{"formula": "Sc2Pd2In", "sg": "Immm", "xc": "r2SCAN", "formation enthalpy [eV/atom]": -0.79}
{"formula": "Cs2Fe2Br7", "sg": "Cm", "xc": "r2SCAN+U+rVV10", "formation enthalpy [eV/atom]": -1.20}
{"formula": "NaMnBr3", "sg": "R-3", "xc": "r2SCAN+U+rVV10", "formation enthalpy [eV/atom]": -1.45}
{"formula": "NiPd6Ag2", "sg": "Fmmm", "xc": "r2SCAN", "formation enthalpy [eV/atom]": 0.01}
{"formula": "ZrRhPdGa", "sg": "I-4m2", "xc": "r2SCAN", "formation enthalpy [eV/atom]": -0.83}
{"formula": "Sc12Ni6Bi", "sg": "Im-3", "xc": "r2SCAN", "formation enthalpy [eV/atom]": -0.41}
{"formula": "Mg8RuSn2", "sg": "Immm", "xc": "r2SCAN", "formation enthalpy [eV/atom]": -0.11}
{"formula": "Ba8EuB6N12", "sg": "Pm-3m", "xc": "r2SCAN", "formation enthalpy [eV/atom]": -1.23}
{"formula": "Li2NiPdH6", "sg": "Fm-3m", "xc": "r2SCAN", "formation enthalpy [eV/atom]": -0.29}
{"formula": "C18H12BrNO3", "sg": "P1", "xc": "r2SCAN+rVV10", "formation enthalpy [eV/atom]": -0.04}
{"formula": "TaOBrCl2", "sg": "C2/m", "xc": "r2SCAN+rVV10", "formation enthalpy [eV/atom]": -1.94}
{"formula": "gamma-LiV2O5", "xc": "r2SCAN+U", "formation enthalpy [eV/atom]": -2.44}
{"formula": "CaMgNi3B", "sg": "P6/mmm", "xc": "r2SCAN", "formation enthalpy [eV/atom]": -0.31}
{"formula": "plutonyl(VI) sulfate", "sg": "P21/c", "xc": "r2SCAN", "formation enthalpy [eV/atom]": -2.10}
{"formula": "GdHBrCl", "sg": "P-6m2", "xc": "r2SCAN+rVV10", "formation enthalpy [eV/atom]": -1.91}
{"formula": "Na2PbNpBr8", "sg": "P2/m", "xc": "r2SCAN+rVV10", "formation enthalpy [eV/atom]": -1.49}
{"formula": "CsErP2O7", "sg": "P21/c", "xc": "r2SCAN", "formation enthalpy [eV/atom]": -2.94}
{"formula": "C12H6N4", "sg": "P21/c", "xc": "r2SCAN+rVV10", "formation enthalpy [eV/atom]": 0.15}
{"formula": "CeNiGa2", "sg": "Cmmm", "xc": "r2SCAN", "formation enthalpy [eV/atom]": -0.65}
{"formula": "Li2UZrO6", "sg": "R3", "xc": "r2SCAN", "formation enthalpy [eV/atom]": -3.12}
{"formula": "CsK2TeF", "sg": "P4/mmm", "xc": "r2SCAN+rVV10", "formation enthalpy [eV/atom]": -1.92}
{"formula": "Cs3Pr2ErTe6", "sg": "C2/m", "xc": "r2SCAN+rVV10", "formation enthalpy [eV/atom]": -1.67}
{"formula": "KCuCl4", "sg": "P21/c", "xc": "r2SCAN+rVV10", "formation enthalpy [eV/atom]": -1.19}
{"formula": "CaLaAu2Sb2", "sg": "P63/mmc", "xc": "r2SCAN+rVV10", "formation enthalpy [eV/atom]": -0.99}
{"formula": "ScTaAl2", "sg": "Pmmm", "xc": "r2SCAN", "formation enthalpy [eV/atom]": -0.34}
{"formula": "CsRbPdF6", "sg": "P3m1", "xc": "r2SCAN", "formation enthalpy [eV/atom]": -2.34}
{"formula": "Pb(NH3)2Br2", "sg": "C2/m", "xc": "r2SCAN+rVV10", "formation enthalpy [eV/atom]": -0.57}
{"formula": "BaGaAsF", "sg": "P4/nmm", "xc": "r2SCAN", "formation enthalpy [eV/atom]": -1.98}
{"formula": "Cs3ScTa2O8", "sg": "P-3m1", "xc": "r2SCAN", "formation enthalpy [eV/atom]": -2.87}
{"formula": "SrCa3", "sg": "Pmm2", "xc": "r2SCAN", "formation enthalpy [eV/atom]": -0.01}
{"formula": "ScMgZrRu", "sg": "P4mm", "xc": "r2SCAN", "formation enthalpy [eV/atom]": -0.35}
{"formula": "CeBiO2Cl2", "sg": "P4mm", "xc": "r2SCAN+U", "formation enthalpy [eV/atom]": -2.48}